Computed values

| Crystal | Symmetry | System | Theory | Remark | Total magnetization of the cell [μ_B] | Maximum atom-resolved spin moment [μ_B] |
|---|---|---|---|---|---|---|
| Li7TaO6 | R3 | Ge substituting for Li (site 1 of 3), 1 in 14 | WC | - | 1 | 0.631 |
| Ca4IrO6 | R-3c | Sb substituting for Ca (8-fold site), 1 in 16 | r2SCAN | - | 3 | 0.462 |
| AgNCO | P2_1/m | Ge at the N position, substitution level 1/8 | LDA | - | 1 | 0.361 |
| zirconium molybdate | C2/m | Sc at the Zr position, substitution level 1/4 | rVV10 | - | 1 | 0.064 |
| Pb3O4 | P42/mbc | Nb substituting for Pb (6-fold site), 1 in 12 | r2SCAN | doubtful | 0.500 | 0.091 |
| Al2GaBN4 | I-4 | Ge at the Ga position, substitution level 1/5 | r2SCAN | doubtful: the moment doesn't fit the electron count, so bands are partly filled on this k-mesh | 0.559 | 0.007 |
| TiTl3OF5 | P1 | neutral missing Tl atom (site 3 of 3), periodic cell with 30 atoms | PBEsol | - | 1 | 0.211 |
| MnBiSe2I | C2/m | Pb substituting for Bi, 1 in 6 | optB88-vdW+U | not the ground state | 29 | 4.534 |
| wolframite-type ScTaO4 | P2/c | Hf substituting for Ta, 25% Hf | PBEsol | - | 0.996 | 0.120 |
| Na2HSI | P2_1/m | neutral missing I atom, periodic cell with 40 atoms | r2SCAN | - | 1 | 0.019 |
| barium pyrovanadate | C2/m | Y at the Ba position, Y doping level: 16.7% | r²SCAN+D3(BJ)-ATM | - | 1 | 0.192 |
| CoKRb2H6 | Fm-3m | neutral missing H atom, periodic cell with 40 atoms | r²SCAN+rVV10 | - | 1 | 0.630 |